First-principles data

r2SCAN predicts that the 193Ir Mössbauer spectrum of CaIrInGa (space group C2/m) has a nuclear quadrupole splitting of Ir of -1.55 mm/s, an EFG tensor eigenvalue Vzz for Ir of -9.20 ×10²¹ V/m² and an EFG asymmetry (Ir) of 0.76.